Within B2GP-PLYP-D3(BJ)//ωB97X-D3(BJ), the gas-phase dissociative ionization e⁻ + HfCp2H → HfCpH + Cp⁺ + 2 e⁻ (remark: not checked against measurements; a ground state's spin is unsure; a structure keeps a stray imaginary mode) is found to have a thermochemical threshold energy at 0 K of 13.26 eV.